Computed values

zinc-blende BP (#216), Ce substitutional on B, using elemental reference phases for the atomic chemical potentials by HSE06 (remark: a hybrid suits this metal reservoir poorly; not checked against measurements) → formation energy in the 0 charge state with the Fermi level at the valence band maximum 5.66 eV